MnNi3 (Pmmm)
functional: r2SCAN
perceptual lightness L*: 81
a*: 1
b* coordinate in CIELAB colour space: 0.00
C*ab: 1

TiPd4Pt3 (Immm)
functional: r2SCAN
perceptual lightness L*: 86
a*: 2
b* coordinate in CIELAB colour space: 1
C*ab: 2